Calculated properties

Formula, Space group, Case, Theory, Remark, Result
orthorhombic NiSi, Pnma, "N at a vacancy trap on the Ni sublattice, N next to 3 Si and 1 Ni, including the vacancy's formation, N taken from NH3 with release of H2, removed Ni referred to the pure element", r2SCAN+rVV10 on rescaled r2SCAN geometries, not checked against measurements, solution energy (without zero-point energy) 2.90 eV; solution energy (with zero-point energy from r2SCAN) 2.49 eV
single interstitial Zn atom in a-Si4O5N2, -, "charge +1, Fermi level at mid-gap, mean over cells' lowest sites", r2SCAN+rVV10 on r2SCAN geometries, not checked against measurements; a learned potential made the glass; charge or spin leaves the guest in some cells, solution energy (against bulk Zn) 1.12 eV; solution energy (against a free Zn atom) -0.57 eV
cubic RuSi, Pm-3m, "B at an interstitial site (B_i), most stable site, B next to 2 Si and 4 Ru, B taken from α-rhombohedral B", PBEsol on rescaled r2SCAN geometries, not checked against measurements, solution energy (without zero-point energy) 2.69 eV
single added Ru atom in borophosphosilicate glass of composition B:P:Si = 3:2:14, -, "charge +2, Fermi level at mid-gap, mean over cells' lowest sites", HSE06 on r2SCAN geometries, not checked against measurements; the glass is a bond-switching model, solution energy (against a free Ru atom) -1.13 eV
Zn dissolved interstitially in a-SiCN:H with 21% H, -, "charge +1, Fermi level at mid-gap, mean over cells' lowest sites", DD-PBE0 on r2SCAN geometries, not checked against measurements; the glass is a bond-switching model; the guest binds to a flaw of the glass in some cells; charge or spin leaves the guest in some cells, solution energy (against a free Zn atom) -0.28 eV
tetragonal WSi2, I4/mmm, Mg-on-Si substitution (Mg_Si), RPBE on r2SCAN geometries, not checked against measurements; may not be converged with the cell's size, solution energy (against bulk Mg and bulk Si) 1.17 eV
compacted amorphous SiO2, -, "one CH4 molecule, at one cell's lowest site, centred 2.97 Å from the nearest atom of the undisturbed glass, closest contact H to O 2.52 Å", rev-vdW-DF2 on r2SCAN+rVV10 geometries, not checked against measurements; the glass is a bond-switching model, "solution energy (from the free gas, negative if bound) -0.11 eV"
an extra Si atom in amorphous Ti35Al15N50, -, "relaxed from the largest voids, mean over sites", RPBE on r2SCAN geometries, not checked against measurements; a learned potential made the glass, solution energy (against bulk Si) 0.79 eV